First-principles data

At the r²SCAN + transition-state theory with r²SCAN vibrations level, vanadium trialuminide (Al3V) (I4/mmm) (stoichiometric crystal, D022 structure) (remark: this method missed its lab check on diffusion in compounds; uses lower magnetic states in which it wasn't relaxed; a lower path may exist) shows an activation energy for net-transport (non-tracer) diffusion of V in the basal plane at 300 °C of 4.21 eV, a base-10 logarithm of the in-plane (basal) diffusion coefficient of V for net transport rather than tracer motion, in cm²/s, at 100 °C of -57.0, a base-10 logarithm of the in-plane (basal) diffusion coefficient of V for net transport rather than tracer motion, in cm²/s, at 300 °C of -37.2, a base-10 logarithm of the in-plane (basal) diffusion coefficient of V for net transport rather than tracer motion, in cm²/s, at 400 °C of -31.7, an in-plane (basal) D_0 for net mass transport of V, non-tracer of 0.7 cm²/s and an activation volume of the non-tracer, net-transport diffusivity of V within the ab plane of 1.61 atomic volumes.

According to RPBE + transition-state theory with r²SCAN vibrations, VSi2 (P6222) (stoichiometric crystal) (remark: the same calculation in r2SCAN missed its lab check on diffusion in compounds; leaves out a mechanism that could be faster; a lower path may exist) has an activation energy for net-transport (non-tracer) diffusion of V in the basal plane at 300 °C of 6.44 eV, a base-10 logarithm of the in-plane (basal) diffusion coefficient of V for net transport rather than tracer motion, in cm²/s, at 100 °C of -85.5, a base-10 logarithm of the in-plane (basal) diffusion coefficient of V for net transport rather than tracer motion, in cm²/s, at 300 °C of -55.2 and a base-10 logarithm of the in-plane (basal) diffusion coefficient of V for net transport rather than tracer motion, in cm²/s, at 400 °C of -46.8.